First-principles data

DFT (r2SCAN) predicts that cubic Co2 Mn1 Se4 (#227) has a mean Bader charge (Co) of 0.63 e, a mean Bader charge (Mn) of 1.07 e and a mean Bader charge (Se) of -0.58 e.

r²SCAN+rVV10 predicts that monoclinic Pd1 S4 Se2 V2 (#12) has a mean Bader charge (Pd) of 0.22 e, a mean Bader charge (V) of 1.52 e, a mean Bader charge (Se) of -0.38 e and a mean Bader charge (S) of -0.62 e.

r²SCAN+rVV10 gives monoclinic Fr1 Li1 Pb1 S2 (#12) a mean Bader charge (Fr) of 0.80 e, a mean Bader charge (Li) of 0.88 e, a mean Bader charge (Pb) of 0.86 e and a mean Bader charge (S) of -1.27 e.

DFT (r2SCAN) predicts that monoclinic Ag1 P1 S3 (#12) has a mean Bader charge (Ag) of 0.49 e, a mean Bader charge (P) of 1.55 e and a mean Bader charge (S) of -0.68 e.

DFT (r2SCAN) gives Sc3ZrO6 (P21/m) a mean Bader charge (Sc) of 2.04 e, a mean Bader charge (Zr) of 2.27 e and a mean Bader charge (O) of -1.40 e.

DFT (r2SCAN) gives rhombohedral C1 N1 Ti2 (#166) a mean Bader charge (Ti) of 1.83 e, a mean Bader charge (C) of -1.90 e and a mean Bader charge (N) of -1.77 e.

r²SCAN+U gives triclinic Cu2 Fe3 Nb1 O24 P6 (#1) a mean Bader charge (Cu) of 1.38 e, a mean Bader charge (Fe) of 2.07 e, a mean Bader charge (Nb) of 2.98 e, a mean Bader charge (P) of 3.90 e and a mean Bader charge (O) of -1.47 e.

DFT (r2SCAN) predicts that monoclinic Ba3 N6 Pa2 Sr1 (#12) has a mean Bader charge (Ba) of 1.33 e, a mean Bader charge (Sr) of 1.46 e, a mean Bader charge (Pa) of 2.48 e and a mean Bader charge (N) of -1.73 e.

DFT (r2SCAN) predicts that La2Au3Zn4Ge (P-4m2) has a mean Bader charge (La) of 1.65 e, a mean Bader charge (Au) of -1.17 e, a mean Bader charge (Zn) of 0.18 e and a mean Bader charge (Ge) of -0.51 e.

r²SCAN+rVV10 predicts that orthorhombic Cu1 K1 Pu2 Te4 (#63) has a mean Bader charge (K) of 0.81 e, a mean Bader charge (Cu) of 0.18 e, a mean Bader charge (Pu) of 1.58 e and a mean Bader charge (Te) of -1.04 e.

DFT (r2SCAN) predicts that ScTiCo4Al2 (P4/mmm) has a mean Bader charge (Sc) of 1.45 e, a mean Bader charge (Ti) of 1.37 e, a mean Bader charge (Co) of -1.47 e and a mean Bader charge (Al) of 1.52 e.

r²SCAN+rVV10 gives triclinic C10H24CdCl2N4S2 (#2) a mean Bader charge (N) of -1.27 e, a mean Bader charge (H) of 0.14 e, a mean Bader charge (Cd) of 1.24 e, a mean Bader charge (C) of 0.15 e, a mean Bader charge (S) of 0.17 e and a mean Bader charge (Cl) of -0.73 e.